Simulation summary

MACE-MPA-0 (machine-learned potential) run on ZnHg3Cd2Se6 (P3m1), neutral Li interstitial defect, vs. pure elements, 36 atoms/cell finished: defect formation energy = -0.86 eV
DFT (PBEsol) run on Zn5Ag2Ru (Fmmm), neutral vacant Ag site, vs. pure elements, 32 atoms/cell finished: defect formation energy = 0.60 eV
r2SCAN meta-GGA run on Fe2Pt5Ni5 (C2/m), neutral Pt vacancy (next to 2 Fe, 7 Ni and 3 Pt), 36-atom cell, from the pure elements finished: defect formation energy = 1.94 eV
MACE-MPA-0 (machine-learned potential) run on Al16Ir7Ti6 (Fm-3m), neutral O interstitial defect, vs. pure elements, 29 atoms/cell finished: defect formation energy = -4.42 eV
DFT (PBEsol) run on RbO4Br (Pnma), neutral H interstitial, 48-atom cell, from the pure elements finished: defect formation energy = -0.56 eV
PET-OMAD-S (machine-learned potential) run on Sn2Al3RuY3 (P31m), neutral antisite Ru on the Al sublattice, vs. pure elements, 27 atoms/cell finished: defect formation energy = 1.21 eV
HSE06 hybrid DFT run on In6Pd5 (C2/m), neutral vacant In site (13-fold site), Pd-rich environment, 33 atoms per supercell (remark: doubtful: it includes the strain energy of another functional's geometry) finished: defect formation energy = 0.30 eV
LAK run on Pt2B (Fddd), neutral Pt self-interstitial, B-rich environment, 24 atoms per supercell (remark: doubtful: it includes the strain energy of another functional's geometry) finished: defect formation energy = 3.54 eV
r2SCAN meta-GGA run on Ba3InS4Cl (I4/mcm), neutral In vacancy, 36-atom cell, from the pure elements finished: defect formation energy = 4.74 eV
r2SCAN meta-GGA run on YScPd (P31m), neutral Sc vacancy, 27-atom cell, from the pure elements finished: defect formation energy = 1.67 eV
r²SCAN+rVV10 run on CdPbNa2Cl6 (R3), neutral vacant Na site (site 1 of 2), vs. pure elements, 30 atoms/cell finished: defect formation energy = 4.79 eV
WC run on Ga3InP2Sb2 (P-4m2), neutral antisite P on the In sublattice, vs. pure elements, 32 atoms/cell (remark: doubtful: it includes the strain energy of another functional's geometry) finished: defect formation energy = 2.11 eV